When a Rb atom occupying a Ba lattice site in BaAg₂Sn₂ [I4/mmm] (sublattice concentration 1/5) is calculated with DFT (r2SCAN), the average DOS within approximately ±0.4 eV of the Fermi level is 0.402 states/eV per atom.

We ran HSEsol on Br substituting for Te in AuCu2GeTe4 [I-42m] (1 in 16) and found that its average DOS within approximately ±0.4 eV of the Fermi level is 0.325 states/eV per atom.

We ran DFT (r2SCAN) on a Ta atom occupying a W lattice site in WSnS₄ [Cm] (sublattice concentration 1/6) and found that its average DOS within approximately ±0.4 eV of the Fermi level is 0.302 states/eV per atom.

When CsClF₂ [Pnnm] is calculated with DFT (LDA), the harmonic mean of the directional hole effective masses is 4.231 m₀.

When a (101) surface slab of Y₄ZnAl (ca. 10 Å thick) is calculated with MS-PBEl, the work function is 2.79 eV.

When K2NiF4-type Ca2SiO4 [I4/mmm] is calculated with GW (G0W0@r²SCAN), the calculated maximum gap around the Fermi energy is 7.006 eV and the calculated energy of the lowest unoccupied state relative to the highest occupied state is 7.006 eV.

When a S atom occupying a Cl lattice site in Cs₂SeF₂Cl₄ [I4/mmm] (sublattice concentration 1/16) is calculated with hybrid DFT (HSE06), the a-axis length is 7.280 Å, the length of lattice vector c is 10.51 Å, the average distance from the dopant site to its nearest neighbor is 2.223 Å and the relative change in mean atomic volume is 1.308 %.

We ran DFT-PBEsol on a neutral Rh vacancy in MoRh₂Co [I4/mmm] (32-atom supercell, referenced to the pure elements) and found that its defect formation energy is 2.85 eV.

We ran DFT (r2SCAN) on neutral In on the Co site in Co₄InSe₈ [F-43m] (26-atom supercell, referenced to the pure elements) and found that its defect formation energy is -0.11 eV.

We ran r²SCAN+rVV10 on the (0001) surface of Fe6Ga [R-3m] (17.1 Å film) and found that its average DOS within approximately ±0.2 eV of the Fermi level is 0.509 states/eV per atom and its largest on-site spin moment is 3.221 μ_B.

We ran LAK on a neutral N vacancy (site 6 of 8) in Ge₃Si₃N₈ [P3] (28-atom supercell, referenced to the pure elements) (remark: doubtful: it includes the strain energy of another functional's geometry) and found that its defect formation energy is 6.54 eV.

When an As atom occupying a Ge lattice site in Sr₂AlGeP [P2₁/m] (sublattice concentration 1/8) is calculated with hybrid DFT (HSE06), the calculated maximum gap around the Fermi energy is 0.751 eV and the calculated energy of the lowest unoccupied state relative to the highest occupied state is 0.000 eV.

When a (100) surface slab of Tl₂HSBr (with a thickness of about 12 Å, orientation given in the ordered crystal's own axes) is calculated with hybrid DFT (HSE06), the calculated band gap is 2.60 eV.

We ran v2-sregTM on MoRh₂Al(110) surface [P4/mmm] (7.9 Å thin film) and found that its work function is 4.73 eV.

We ran SevenNet-0 (machine-learned potential) on Pb substituting for Sn in rock-salt SnSe [Fm-3m] (1 in 16) and found that its substitution energy is -0.22 eV.

We ran rev-vdW-DF2 on Al₂Ga₆TeS₅Se₂ [Cm] and found that its formation energy per atom is -0.67 eV per atom.

When an Ag atom occupying a Rh lattice site in ScHfRhZn [F-43m] (sublattice concentration 1/8) is calculated with MS-PBEl (remark: doubtful: it includes the strain energy of another functional's geometry), the substitution energy is 1.53 eV.

We ran hybrid DFT (HSE06) on Ge substituting for C (site 3 of 3) in Cu2C3S3 [P-1] (1 in 12) (remark: doubtful: the average over energy may be far from the value at the Fermi level itself, and can even change the other way) and found that its average DOS within approximately ±0.4 eV of the Fermi level is 0.140 states/eV per atom.

We ran PET-OMat-S (machine-learned potential) on NaAl₁₁N₁₂ [P1] (pair in the middle configuration) (remark: doubtful: the cell, or its vacuum, may be too small for this result) and found that its pair binding energy (negative = bound) is 0.220 eV.

When the (11-20) surface of Mg4Ag3Sn [R-3m] (11.8 Å film) is calculated with r²SCAN+D3(BJ)-ATM+SOC (remark: doubtful: it includes the strain energy of another functional's geometry), the E_surf is 0.89 J m-2.

We ran HISS on a neutral S vacancy (site 6 of 7) in NbW₃S₇Se [Cm] (supercell of 24 atoms) and found that its average DOS within approximately ±0.4 eV of the Fermi level is 0.100 states/eV per atom.

When Sr₃TiSnO₇ [I4mm] is calculated with hybrid DFT (HSE06), the calculated band gap is 3.47 eV.

As measured, ZrO2 (phase not stated) has a band gap of 5.6 eV (nominal reported gap). When polar orthorhombic zirconium dioxide is calculated with DFT (r2SCAN), the calculated maximum gap around the Fermi energy is 4.376 eV and the calculated energy of the lowest unoccupied state relative to the highest occupied state is 4.376 eV.

We ran HSE12s on Co₂CuAl₃(101) surface [P4/mmm] (13.4 Å thin film) (remark: doubtful: the cells may be in different spin or electronic states, so their differences needn't come from the stated change) and found that its work function is 3.88 eV.